Computed values

Co2AlSi2 [P-3m1], Ti substituting for Al, 1 in 6 / r2SCAN+SOC / electronic density of states near the Fermi level (within about 0.4 eV) 0.314 states/eV per atom
Mn4CrSe8 [R-3m] / BEEF-vdW / electronic density of states near the Fermi level (within about 0.4 eV) 0.546 states/eV per atom / DOS spin polarization near E_F -19.45 % / largest on-site spin moment 3.964 μ_B
Zr3S4Te2 [P3m1] / DFT (LDA) / electronic density of states near the Fermi level (within about 0.4 eV) 0.269 states/eV per atom
SrCuSb [P6_3/mmc, no. 194] / LDA+SOC / electronic density of states near the Fermi level (within about 0.4 eV) 0.254 states/eV per atom